Computed values

* BaCrS3 (P63/mmc): HSE06 N(E) within ~0.4 eV of EF 0.189 states/eV per atom, spin polarization near the Fermi level 60.72 %, largest local magnetic moment (spin contribution) 2.352 μ_B
* FeCo7Ni2 (P3m1), Zn substituting for Co (site 3 of 7), 14.3% Zn: HSE06 (remark: doubtful: the run may have ended in a false, metastable or unconverged electronic or spin state) N(E) within ~0.4 eV of EF 0.326 states/eV per atom, spin polarization near the Fermi level -37.08 %, total magnetization of the cell 15.45 μ_B, largest local magnetic moment (spin contribution) 3.001 μ_B